compound  symmetry  functional  E$_{form}$ [eV per atom]
Sb$_{4}$Te  R$\bar{3}$m  r2SCAN+D4  0.01
HfTiPb$_{2}$  I4/mmm  r2SCAN  0.08